Formula, Space group, System, Functional, Remark, Result
VYOSe2, "C2/m, no. 12", ↑↓↑↓ spin stacking of (001) planes, DFT-r2SCAN, -, N(E) within ~0.2 eV of E_F 0.514 states/eV per atom; maximum site-projected spin moment 1.893 Bohr magnetons
Cu2ScYO4, "P-3m1, no. 164", -1.2% equibiaxial strain in (0001), SevenNet-l3i5 (machine-learned potential), -, volume 14.2 Å^3/atom
CoRhMnSi, "F-43m, no. 216", "under biaxial strain of -3% in the (001) plane, other dimensions fixed", DFT-PBEsol, -, mean nearest-neighbour (NN) spacing 2.445 Å; smallest first-neighbour distance of silicon 2.445 Å; maximum distance from Si to its first-shell neighbors 2.445 Å
Ta4Au, Fmmm, +0.8% biaxial strain in the (001) plane, MS-B86bl, -, calculated energy gap 0.00 eV
Co2Mo3Nb4, "P-3m1, no. 164", -, DFT-r2SCAN, -, net magnetization 0.38 Bohr magnetons per atom
AlYI, "P-3m1, no. 164", -, vdW-DF2, -, heat of formation -1.11 eV per atom
ZnCdMg4S6, "P2/m, no. 10", -, DD-RSH-CAM, -, calculated lowest direct band-gap energy E_dir 3.274 eV
La2Y2O4I3Br, I4mm, -, r2SCAN+D3(BJ), -, volume 24.4 Å^3/atom
KLiSn4Cl10, I422, -, DFT-PBEsol, -, calculated energy gap 2.73 eV
GeBiSbS4, -, sheet, DFT-PBEsol, -, electron affinity χ 5.10 eV
CdAlPd4Ca4, "Pmmm, no. 47", -, DFT-r2SCAN, doubtful, N(E) within ~0.2 eV of E_F 0.379 states/eV per atom
NbLaPb2O6, "C2/m, no. 12", -, DFT-HSE06, -, volume 15.6 Å^3/atom
Ag7Ge, "Fm-3m, no. 225", using the Pd7Ge cell parameters, DFT-r2SCAN, -, B_0 220 GPa
NbZrCN, "Pmma, no. 51", -0.5% equibiaxial strain in (001), DFT-r2SCAN, -, volume 11.6 Å^3/atom
ZnLiKO2, "C2/m, no. 12", uniaxially strained by +1.2% along [001], SevenNet-l3i5 (machine-learned potential), -, volume 13.5 Å^3/atom
PbSn4, "P-3m1, no. 164", -, DFT-PBEsol, -, heat of formation 0.00 eV per atom